Calculated properties

At the r²SCAN-D4//ωB97X-D3(BJ) level, the gas-phase abstraction Ti(N(CH3)2)4 + OH → Ti(CH3NCH2)(N(CH3)2)3 + H2O (remark: the same calculation in ωB97M-V missed its lab check on transition metals' reaction enthalpies) shows an enthalpy of reaction at 298 K of -119.4 kJ/mol.
According to PBE0-D3(BJ)//ωB97X-D3(BJ), the gas-phase reaction NH3 + Si(OCH3)(OSiH3)3 → CH3OH + Si(NH2)(OSiH3)3 (second reactant: a molecular model of a methoxy group; surface modeled: silica) (remark: not checked against measurements) has an enthalpy of reaction at 298 K of 44.8 kJ/mol.
At the ωB97M-V//PBE0-D3(BJ) level, the gas-phase reaction AlEt2Cl → AlHEtCl + C2H4 (remark: not checked against measurements) shows a reaction enthalpy at 298 K of 125.3 kJ/mol, a Gibbs free energy change of the reaction at 298 K and 1 bar of 80 kJ/mol, a Gibbs free energy change of the reaction at 500 K and 1 bar of 48 kJ/mol and a Gibbs free energy change of the reaction at 700 K and 1 bar of 16 kJ/mol.
According to rev-vdW-DF2//PBE0-D3(BJ), the gas-phase reaction Al(CH3CH(CH2)CH3)2(hfac) → Al(CF2C(O)CHC(CF3)O)(CH3CH(CH2)CH3) + CH3CH(CH2F)CH3 (hfac: hexafluoroacetylacetonate) (remark: not checked against measurements) has a reaction enthalpy at 298 K of 95.2 kJ/mol.